Calculations on Zr3GeC2 (P6_3/mmc) with r2SCAN yield an EFG tensor eigenvalue V_zz for Ge of -21.5 ×10²¹ V/m², a quadrupole asymmetry parameter for germanium of 0.00, a Ge quadrupolar coupling constant C_Q (absolute value) of 102 MHz, a frequency of the uppermost Ge NQR line of 17.0 MHz, an EFG tensor eigenvalue V_zz for C of 0.30 ×10²¹ V/m² and a quadrupole asymmetry parameter for carbon of 0.00.

Calculations on Sr4Pt9Al13 (P-6m2) with r2SCAN yield a resistivity–mean free path product along the worst axis of 46.3 ×10⁻¹⁶ Ω m².

With r2SCAN, we obtain for Ni2Au2In (P4/mbm) a number of electrons in occupied 3d states per Ni atom of 9.0, a normalized first moment of the occupied Ni 3d projected density of states about E_F of -1.33 eV, a number of electrons in occupied 5d states per Au atom of 9.7, a normalized first moment of the occupied Au 5d projected density of states about E_F of -4.53 eV, a number of electrons in occupied 5s states per In atom of 1.3 and a normalized first moment of the occupied In 5s projected density of states about E_F of -6.08 eV.

Calculations on Ni2CoSe4 (Cm) with HSE06 yield a highest Ni on-site moment magnitude within atom-centered spheres of 1.29 μB and a highest Co on-site moment magnitude within atom-centered spheres of 0.13 μB.

With r2SCAN, we obtain for ZrNiPtZn (I-4m2) an unscreened Drude plasma frequency ħω_p of 2.74 eV, a minimum Drude plasma frequency over polarization directions of 2.64 eV, a lowest plasmon frequency of 15.01 eV, a solar energy absorption of an opaque layer of 45 %, a luminous transmittance of a 10 nm thick film of 21 % and a spectral extent of optical hyperbolicity of 0.00 eV.

Calculations on PbAc2I2 (R-3m) with r2SCAN+rVV10 shifted to the HSE06 gap yield a n_o(589 nm) of 2.96 and a RI at 589 nm (along c) of 3.84.

Calculations on SrSnSe2 (P4/mmm) with r2SCAN+rVV10 yield an EFG tensor eigenvalue V_zz for Sr of 0.35 ×10²¹ V/m², a quadrupole asymmetry parameter for strontium of 0.00, a Sr quadrupolar coupling constant C_Q (absolute value) of 2.54 MHz, a frequency of the uppermost Sr NQR line of 0.424 MHz, an EFG tensor eigenvalue V_zz for Sn of -0.14 ×10²¹ V/m² and a quadrupole asymmetry parameter for tin of 0.00.

Calculations on Ca2PtCu2 (Immm) with r2SCAN yield a color coordinate L* of 73, an a* of 3, a b* (CIELAB color) of 0.00 and a chroma (C*_ab) of 3.

Calculations on A15 V3Ge (Pm-3n) with r2SCAN+SOC yield a spin-only magnetisation of 0.11 T.

Calculations on InGa3N4 (Cm) with r2SCAN yield a single-crystal elastic constant C44 of 88.3 GPa, a single-crystal elastic constant C55 of 102 GPa, a single-crystal elastic constant C66 of 81.6 GPa, a single-crystal elastic constant C15 of 24.7 GPa, a single-crystal elastic constant C25 of -10.6 GPa and a single-crystal elastic constant C35 of -7.8 GPa.

Calculations on LaHS (P6_3/mmc) with r2SCAN yield an in-plane (ab) hole effective mass of 1.1 m_e and a m_h* (∥ c) of 1.5 m_e.

Calculations on ScMg5 (Cmmm) with r2SCAN yield a ⟨V_Bader⟩(Sc) of 18.3 Å3 and a ⟨V_Bader⟩(Mg) of 23.6 Å3.